Calculated properties

G0W0@ωB97X-D3(BJ)//ωB97X-D3(BJ) run on gaseous Sb(OH)(OiPr)2, name: hydroxodiisopropoxoantimony (remark: not checked against measurements) finished: EB of occupied level 8 (numbered from the HOMO, degenerate levels grouped) = 13.2 eV, EB of occupied level 9 (numbered from the HOMO, degenerate levels grouped) = 13.7 eV, EB of occupied level 10 (numbered from the HOMO, degenerate levels grouped) = 13.7 eV, EB of occupied level 11 (numbered from the HOMO, degenerate levels grouped) = 14.0 eV, EB of occupied level 12 (numbered from the HOMO, degenerate levels grouped) = 14.4 eV, EB of occupied level 13 (numbered from the HOMO, degenerate levels grouped) = 14.9 eV